crystal & case & method & remark & result \\
\hline
hydroxylated wurtzite ZnO(10$\bar{1}$0) with 3.0 on-top OH, 3.0 μ-OH and 3.0 H$_2$O per square nanometre & Si atom (in C3H9Si; bonded to 3 C, and to O of the surface) of reacted SiMe3Cl (split into C3H10OSi (with OH from the slab, with no bond to the surface) and Cl (on Zn)), θ = 0.75 nm⁻² & HSE06 ΔSCF on r2SCAN+rVV10 geometries & its lab check passed, but had no case like this; other products may be lower & core-level Si 2p3/2 binding energy (from the vacuum level of the adsorbate-free surface, calibrated to one measured line) 105.79 eV \\
clean β-Si$_3$N$_4$(0001) surface & surface Si atom (bonded to 3 N, and to C of the adsorbate; 0.2 Å below the adsorbate-free surface's top heavy atom) beside intact adsorbed dicobalt hexacarbonyl tert-butylacetylene, θ = 0.67 nm⁻² & PBEsol ΔSCF on r2SCAN+rVV10 geometries & its lab check passed, but had no case like this; the surface is metastable, as it has a lower form; partly dissociated, with a bond stretched by over 18%; at best metastable, as a reacted form is lower; a bond of the surface opens & core-level Si 2p3/2 binding energy (from the vacuum level of the adsorbate-free surface, calibrated to one measured line) 106.47 eV; core-level Si 2p3/2 binding-energy shift (relative to the substrate's own line) -0.26 eV \\